First-principles data

r²SCAN run on monoclinic Au₈GeZn₂ (space group Cm, monoclinic) finished: maximum ρλ over the transport axes = 20.2 ×10⁻¹⁶ Ω m²
r²SCAN run on Sr2In3 (space group Fdd2) finished: maximum ρλ over the transport axes = 38.1 ×10⁻¹⁶ Ω m²
r²SCAN run on ZrTi2InN (space group P4/mmm) finished: maximum ρλ over the transport axes = 35.3 ×10⁻¹⁶ Ω m²
r²SCAN run on monoclinic C₂NS₃Y₆ (space group C2/m, monoclinic) finished: maximum ρλ over the transport axes = 39.1 ×10⁻¹⁶ Ω m²
r²SCAN run on hexagonal Al₅La (space group P6/mmm, hexagonal) finished: maximum ρλ over the transport axes = 12.1 ×10⁻¹⁶ Ω m²
r²SCAN run on hexagonal Ge₃Si₃Y₁₀ (space group P-62m, hexagonal) finished: maximum ρλ over the transport axes = 47.9 ×10⁻¹⁶ Ω m²
r²SCAN run on orthorhombic Ag₁₄AuGa (space group Amm2, orthorhombic) finished: maximum ρλ over the transport axes = 12.7 ×10⁻¹⁶ Ω m²
r²SCAN run on tetragonal Fe₂MoNi (space group P4/mmm, tetragonal) finished: maximum ρλ over the transport axes = 10.9 ×10⁻¹⁶ Ω m², degree of transport spin polarisation = -45 %
r²SCAN run on tetragonal Co₅ScTi₄ (space group P4/mmm, tetragonal) finished: maximum ρλ over the transport axes = 17.1 ×10⁻¹⁶ Ω m², degree of transport spin polarisation = 66 %
r²SCAN run on orthorhombic Ag₁₁Sr₃ (space group Immm, orthorhombic) finished: maximum ρλ over the transport axes = 19.9 ×10⁻¹⁶ Ω m²
r²SCAN run on orthorhombic Ag₂AuMn (space group Pmm2, orthorhombic) finished: maximum ρλ over the transport axes = 13.9 ×10⁻¹⁶ Ω m²
r²SCAN run on BaCa2Ag2In2 (space group R-3m) finished: maximum ρλ over the transport axes = 97.8 ×10⁻¹⁶ Ω m²
r²SCAN run on rhombohedral Al₃MnNi₄ (space group R-3m, rhombohedral) finished: maximum ρλ over the transport axes = 12.6 ×10⁻¹⁶ Ω m²
r²SCAN run on BaAgAu2Si (space group P4/mmm) finished: maximum ρλ over the transport axes = 34.3 ×10⁻¹⁶ Ω m²
r²SCAN run on orthorhombic Ca₂Ga₅Ir₃ (space group Ibam, orthorhombic) finished: maximum ρλ over the transport axes = 29.6 ×10⁻¹⁶ Ω m²
r²SCAN run on monoclinic Al₃C₃Hf₄Nb₂ (space group C2/c, monoclinic) finished: maximum ρλ over the transport axes = 26.8 ×10⁻¹⁶ Ω m²
r²SCAN run on orthorhombic PdPt₁₄Sn (space group Amm2, orthorhombic) finished: maximum ρλ over the transport axes = 17.5 ×10⁻¹⁶ Ω m²
r²SCAN run on HfZr2Ir2PdAl3 (space group Amm2) finished: maximum ρλ over the transport axes = 55.3 ×10⁻¹⁶ Ω m²
r²SCAN run on orthorhombic PtTa₂ (space group Fmmm, orthorhombic) finished: maximum ρλ over the transport axes = 10.8 ×10⁻¹⁶ Ω m²
r²SCAN run on orthorhombic Ba₃MgZn₇ (space group Cmcm, orthorhombic) finished: maximum ρλ over the transport axes = 40.9 ×10⁻¹⁶ Ω m²
r²SCAN run on tetragonal BaInMgPt₂ (space group I-4m2, tetragonal) finished: maximum ρλ over the transport axes = 18.2 ×10⁻¹⁶ Ω m²
r²SCAN run on monoclinic AgSn₃Sr₃ (space group C2/m, monoclinic) finished: maximum ρλ over the transport axes = 152 ×10⁻¹⁶ Ω m²
r²SCAN run on Hf3Ir2CuAl3 (space group P-62m) finished: maximum ρλ over the transport axes = 149 ×10⁻¹⁶ Ω m²
r²SCAN run on orthorhombic La₃Pt₂Zn₉ (space group Immm, orthorhombic) finished: maximum ρλ over the transport axes = 32.9 ×10⁻¹⁶ Ω m²